Crystal, Case, Method, Remark, Result
interstitial O near the orthorhombic HfO2(100)/amorphous SiO2 interface, "0.1 Å into the orthorhombic HfO2 from interface 1, bonded to 4 Hf at charge +1, bonded to 3 Hf at charge -2", HSE06, one site in one model; a metastable level; the defect moves or rebonds away from this site; its depth differs with its charge; this method missed its lab check, transition level above valence band of orthorhombic HfO2 (0/-1) 3.44 eV; transition level below conduction band of orthorhombic HfO2 (0/-1) 2.60 eV; transition level above valence band of amorphous SiO2 (0/-1) 4.01 eV; transition level below conduction band of amorphous SiO2 (0/-1) 3.46 eV
interstitial H near the interface of orthorhombic HfO2(100) on amorphous Al2O3, "0.2 Å into the amorphous Al2O3 from interface 1, bonded to 1 O at charge +1, bonded to 2 Al at charge -1", TASK, "one site in one model; a metastable level in HSE06; the H stays a proton, with its electrons on the stack's own atoms; the same calculation in HSE06 missed its lab check", transition level above valence band of orthorhombic HfO2 (+1/0) 5.11 eV